DFT results

## orthorhombic HfMoC [No. 69]
rev-vdW-DF2 results
DOS within ~0.2 eV of EF: 0.523 states/eV per atom

## orthorhombic ordered Sn0.5Ge2.5C [No. 35], under 8 GPa
DFT (PBEsol) results
DOS within ~0.2 eV of EF: 0.187 states/eV per atom

## tetragonal Mo2Ag2Cu [No. 107], [001] axis strained by +2.4%, remaining dimensions unchanged
DFT (PBEsol) results
DOS within ~0.2 eV of EF: 0.712 states/eV per atom
strain energy: 5.676 meV/atom
uniaxial tensile stress (negative in compression): 4.989 GPa

## cubic Sc4PSe3 [No. 221], (111) in-plane biaxial strain of +2%, no out-of-plane cell relaxation
r2SCAN meta-GGA results
DOS within ~0.2 eV of EF: 0.510 states/eV per atom
strain energy: 10.21 meV/atom
direction-averaged in-plane stress σip (positive for tension): 3.912 GPa

## tetragonal Sr2Cu2CdO2S2 [No. 139], fixed Sr2Cu2ZnO2S2 cell
r2SCAN meta-GGA results
DOS within ~0.2 eV of EF: 0.025 states/eV per atom

## tetragonal CsF2 [No. 139], [110], [001] shear strain component = +3.6%
AM05 results
DOS within ~0.2 eV of EF: 0.592 states/eV per atom
average vF: 3.944 10⁵ m/s

## orthorhombic Nb4Mo3Pt [No. 47]
rev-vdW-DF2 results
DOS within ~0.2 eV of EF: 0.739 states/eV per atom

## MoCuAl2 [P4/mmm]
DFT-LDA results
DOS within ~0.2 eV of EF: 0.633 states/eV per atom
average vF: 3.268 10⁵ m/s
VRH shear modulus G: 83.12 GPa
Hill-averaged Young's modulus: 214.7 GPa
second-order elastic constant C11: 231.4 GPa
second-order elastic constant C12: 143.9 GPa

## hexagonal Ti3Cd [No. 194]
MS-PBEl results
DOS within ~0.2 eV of EF: 1.543 states/eV per atom

## rhombohedral Sr2PtAl [No. 160]
DFT (PBEsol) results
DOS within ~0.2 eV of EF: 0.827 states/eV per atom
average vF: 4.082 10⁵ m/s
VRH shear modulus G: 6.62 GPa
Hill-averaged Young's modulus: 18.31 GPa
second-order elastic constant C11: 51.34 GPa
second-order elastic constant C12: 37.98 GPa

## CoNi3Cu2 [P3m1]
HSEsol results
DOS within ~0.2 eV of EF: 0.354 states/eV per atom
DOS spin polarization near EF: -40.34 %
largest atomic spin magnetic moment: 2.135 Bohr magnetons

## A15 Cr3Si
SCAN results
DOS within ~0.2 eV of EF: 0.637 states/eV per atom

## tetragonal Sr2NbO4 [No. 139], [110] axis strained uniaxially by +1%
r2SCAN+SOC results
DOS within ~0.2 eV of EF: 0.419 states/eV per atom
strain energy: 0.619 meV/atom
uniaxial tensile stress (negative in compression): 1.331 GPa

## rhombohedral BaIrNiAu [No. 160], fixed BaIrNiCu cell
HSE06 hybrid DFT results
DOS within ~0.2 eV of EF: 0.303 states/eV per atom
average vF: 5.776 10⁵ m/s

## VAl2 [Cmmm]
DFT (PBEsol) results
DOS within ~0.2 eV of EF: 0.700 states/eV per atom
VRH shear modulus G: 81.38 GPa
Hill-averaged Young's modulus: 202.3 GPa
free-carrier plasma energy averaged over all directions: 3.764 eV
direction-averaged ρλ: 11.58 10⁻¹⁶ Ω m²
isotropic Poisson ratio (VRH): 0.243

## trigonal AlB3P2As2 [No. 156], (0001)-plane biaxial strain: -2%
HSEsol results
DOS within ~0.2 eV of EF: 0.172 states/eV per atom
strain energy: 9.219 meV/atom
direction-averaged in-plane stress σip (positive for tension): -5.025 GPa

## tetragonal MgSc3Ag2 [No. 123], fixed MgSc3Pd2 cell
r2SCAN+SOC results
DOS within ~0.2 eV of EF: 0.821 states/eV per atom

## tetragonal NbWCN [No. 109]
rev-vdW-DF2 results
DOS within ~0.2 eV of EF: 0.476 states/eV per atom

## orthorhombic W3V [No. 63]
vdW-DF-C09 results
DOS within ~0.2 eV of EF: 0.400 states/eV per atom

## rhombohedral SrNiMnZn [No. 160]
HSE06 hybrid DFT results
DOS within ~0.2 eV of EF: 0.492 states/eV per atom
DOS spin polarization near EF: -20.03 %
largest atomic spin magnetic moment: 4.370 Bohr magnetons

## cubic HfFe5 [No. 216], [110] axis strained uniaxially by +2.4%
HSE06 hybrid DFT results
DOS within ~0.2 eV of EF: 0.207 states/eV per atom
DOS spin polarization near EF: 24.77 %
largest atomic spin magnetic moment: 3.194 Bohr magnetons
strain energy: 5.412 meV/atom
uniaxial tensile stress (negative in compression): 5.080 GPa

## InAl2PBi2 [P3m1], on the lattice of InAl2PSb2
r2SCAN meta-GGA results
DOS within ~0.2 eV of EF: 0.078 states/eV per atom

## Y2Sc2Si2N [I4/mmm], on the lattice of Y2Sc2Ge2N
r2SCAN meta-GGA results
DOS within ~0.2 eV of EF: 0.799 states/eV per atom

## orthorhombic TaMo2N3 [No. 38]
BLYP results
DOS within ~0.2 eV of EF: 0.505 states/eV per atom